Simulation summary

ScNbO4 in F-43m was studied in r2SCAN+D3(BJ)-ATM, where its static dielectric constant κ equals 4.6.
Within GFN1-xTB (tight binding), the tungsten molybdenum selenide WMo3Se8 in P-6m2 (+1.5% axial strain along [11-20] at fixed cross-section) (remark: doubtful: it relaxed to a cell whose proportions differ from the given one's by over 8%) is found to have a lowest optical phonon frequency at Γ (imaginary shown as negative) of 10.95 cm-1.
the scandium zirconium nitride ScZrN in P-6m2 was studied in PET-MAD-S 1.6 (machine-learned potential), where its formation energy per atom equals -1.40 eV/atom.
YPdAg4 in R3m was studied in LDA (VWN), where its calculated E_g equals 0.00 eV.